First-principles data

Formula; Space group; Case; Method; Remark; Result
Cd2SSe; #156; As_Se, 1 of 9 replaced; DFT-HSE06; doubtful: the step to a band edge, which was taken from another method's bands, may not hold here; calculated gap between filled and empty levels 0.364 eV
zirconium tin sulfide (ZrSnS4); #164; Zr_i⁰, 24-site supercell; PBE+D3(BJ); -; calculated gap between filled and empty levels 0.000 eV
HfSSe; #164; V_S⁰, 24-site supercell; PBE+D3(BJ); doubtful: the moment doesn't fit the electron count, so bands are partly filled on this k-mesh; calculated gap between filled and empty levels 0.000 eV
Sn2SSe; #166; V_S⁰, 32-site supercell; SCAN; -; calculated gap between filled and empty levels 0.000 eV
Hf2PtS2Se4; P3m1; Bi substituting for Pt, 1 in 4; rev-vdW-DF2; doubtful; calculated gap between filled and empty levels 0.000 eV
ZrSnS2Se2; Pm; -; r²SCAN+rVV10; -; calculated gap between filled and empty levels 0.000 eV
AlGaS2Te; #44; Bi_Te (next to 2 Ga), 1 of 6 replaced; DFT-PBE; -; calculated gap between filled and empty levels 0.493 eV
HfSnS4; P2/m; under +1.5% of biaxial strain in the (100) plane ({0001} on the underlying hexagonal axes); DFT-r2SCAN; -; calculated gap between filled and empty levels 0.025 eV
LiAsF6; #148; Ru_As, 1 of 4 replaced; HSE06@PBE; -; "calculated gap between filled and empty levels 3.777 eV; net spin moment of the cell 3 μB; largest spin moment on one atom 2.104 μB"
SC16 GaAs; Pa-3; neutral Ga-on-As antisite, 32-atom cell; DFT-PBE; -; calculated gap between filled and empty levels 0.000 eV
yttrium scandium indium nitride (YScInN3); #107; V_N⁰ (next to 4 In, 1 Sc and 1 Y), 30-site supercell; DFT (LDA); -; calculated gap between filled and empty levels 0.000 eV
Ga5NP4; #160; V_P⁰ (site 4 of 4), 30-site supercell; DFT (LDA); -; calculated gap between filled and empty levels 0.000 eV
WMoS2Te2; P3m1; neutral Mo vacancy, 24-atom cell; rev-vdW-DF2; -; calculated gap between filled and empty levels 0.000 eV
Al4TeSeS2; #156; Cl_S (site 1 of 2), 1 of 8 replaced; r²SCAN+rVV10; -; calculated gap between filled and empty levels 0.000 eV
Ge7Si3; #1; V_Ge⁰ (site 2 of 7), 30-site supercell; DFT-PBE; -; calculated gap between filled and empty levels 0.000 eV
2H-MoS2; P63/mmc; I substituting for S, 25% I; DFT-r2SCAN; -; calculated gap between filled and empty levels 0.000 eV
beta-Ge3N4; -; Si_Ge, 1 of 12 replaced; HSE06@PBE; -; calculated gap between filled and empty levels 3.844 eV
Pb3CdSSe3; #160; Pb_Cd⁰, 32-site supercell; DFT-PBEsol; -; calculated gap between filled and empty levels 0.064 eV
Ca3Ag3P2As; #143; -; DFT-PBEsol; -; calculated gap between filled and empty levels 0.058 eV
tungsten molybdenum oxide (W3MoO12); #99; V_W⁰ (site 3 of 3), 32-site supercell; PW91; doubtful: the moment doesn't fit the electron count, so bands are partly filled on this k-mesh; calculated gap between filled and empty levels 0.000 eV
calcium gold arsenide (Ca2AuAs); #71; biaxially strained by -3% in the ordered crystal's own (110) plane; DFT-r2SCAN; -; calculated gap between filled and empty levels 0.139 eV
ferroelectric orthorhombic ZrO2; -; N_O (3-fold site), 12.5% N doping; HSE06@PBE; -; "calculated gap between filled and empty levels 2.251 eV; net spin moment of the cell 1 μB; largest spin moment on one atom 0.271 μB"
gallium antimonide (GaSb); #119; V_Ga⁰, 32-atom supercell at +3% (001) epitaxial strain; DFT-PBEsol; -; calculated gap between filled and empty levels 0.000 eV
Ru4GeSi3; #146; Al_Ge, 1 of 4 replaced; DFT-PBE; -; calculated gap between filled and empty levels 0.000 eV